Computed values

a-InGaZnO₄, O atom (bonded to 1 In, 1 Ga and 2 Zn; 3.14 Å from the defect) at an O vacancy (charge +2; the missing O was bonded to 1 In and 3 Zn; nearest metals Zn at 2.0 Å, Zn at 2.1 Å, In at 2.3 Å, Zn at 2.6 Å and In at 3.2 Å)
functional: LAK on r²SCAN geometries
remark: such values missed their lab check; a learned potential made the glass
electric quadrupole coupling constant C_Q of the O-17 nucleus: -2.15 MHz